compound & system & method & remark & result \\
\hline
hafnium incorporated at one Si lattice site 4.5 Å beneath the IrSi(011) surface (Si-terminated) & axes b < a < c & rev-vdW-DF2 & a whole plane shifted sideways, so it may depend on the slab's size & Hf height above the topmost atoms of the clean surface -4.53 Å; Hf off-centering distance 0.65 Å; shortest d(Hf–Ir) 2.53 Å; shortest d(Hf–Si) 2.93 Å; Bader charge on Hf 1.63 e; maximum host-atom displacement 0.72 Å \\
OH adsorbed on hydroxylated monoclinic HfO2(001), with 7.6 bridging OH per nm² & coverage 0.95 per nm², intact & RPBE-D3//r2SCAN+rVV10 & not checked against measurements & adsorption energy E_ads (negative = exothermic) -1.34 eV \\